[r2SCAN+rVV10] lone Ru adatom on the Si-alloyed Cu(111) surface, with Si in 25% of top-layer sites (remark: this method missed its lab check on metal adatoms; functionals disagree on its spin; the added element's arrangement is assumed): adatom adsorption energy, E_ads = E(slab+atom) − E(slab) − E(atom) = -4.057 eV
[r2SCAN+rVV10] isolated Ir adatom on Rh(111) under 3% biaxial tensile strain (remark: this method missed its lab check on metal adatoms; functionals disagree on its spin; the slab's magnetism may be an artefact): adatom adsorption energy, E_ads = E(slab+atom) − E(slab) − E(atom) = -5.402 eV
[RPBE] Mo/Cu(2 ML)/Ir(111) (single adatom, pseudomorphic film) (remark: the same calculation in r2SCAN+rVV10 missed its lab check on metal adatoms; the adatom is metastable, as it's lower once it enters or rearranges the surface; functionals disagree on its spin; the added element's arrangement is assumed): adatom adsorption energy, E_ads = E(slab+atom) − E(slab) − E(atom) = -1.984 eV
[r2SCAN+rVV10] single Cu adatom on the Pd(110) surface (remark: this method missed its lab check on metal adatoms; the slab's magnetism may be an artefact): adatom adsorption energy, E_ads = E(slab+atom) − E(slab) − E(atom) = -4.012 eV
[RPBE] one adsorbed Pd atom on the bare (100) surface of TiN (remark: the same calculation in r2SCAN+rVV10 missed its lab check on metal adatoms; the program warned about an electronic state): adatom adsorption energy, E_ads = E(slab+atom) − E(slab) − E(atom) = -1.839 eV
[HSE06+D3(BJ)//r2SCAN+rVV10] single Si adatom on bare Si(100), with buckled dimers (p(2×2)) (remark: not checked against measurements; D3's coefficients switch near this geometry): adatom adsorption energy, E_ads = E(slab+atom) − E(slab) − E(atom) = -4.188 eV
[RPBE] isolated N_ad on θ-TaN(0001) (clean, Ta termination) (remark: not checked against measurements): adatom adsorption energy, E_ads = E(slab+atom) − E(slab) − E(atom) = -7.385 eV
[RPBE] isolated Cu adatom on Ta(110) under 1.5% biaxial tensile strain (remark: the same calculation in r2SCAN+rVV10 missed its lab check on metal adatoms): adatom adsorption energy, E_ads = E(slab+atom) − E(slab) − E(atom) = -3.265 eV
[r2SCAN+rVV10] isolated Ir adatom on Ti(0001) under 3% biaxial tensile strain (remark: this method missed its lab check on metal adatoms): adatom adsorption energy, E_ads = E(slab+atom) − E(slab) − E(atom) = -7.966 eV
[r2SCAN+rVV10] a single Ru adatom on Mo(110), with half a layer of O in threefold hollows (2×1) (remark: this method missed its lab check on metal adatoms; the adatom is metastable, as it's lower once it enters or rearranges the surface): adatom adsorption energy, E_ads = E(slab+atom) − E(slab) − E(atom) = -4.685 eV
[GGA-PBEsol] lone Mo adatom on the Si-alloyed Ru(0001) surface, with Si in 25% of top-layer sites (remark: the same calculation in r2SCAN+rVV10 missed its lab check on metal adatoms; the added element's arrangement is assumed): adatom adsorption energy, E_ads = E(slab+atom) − E(slab) − E(atom) = -5.781 eV
[RPBE] single Ni atom adsorbed on Ni(111) (remark: the same calculation in r2SCAN+rVV10 missed its lab check on metal adatoms): adatom adsorption energy, E_ads = E(slab+atom) − E(slab) − E(atom) = -3.113 eV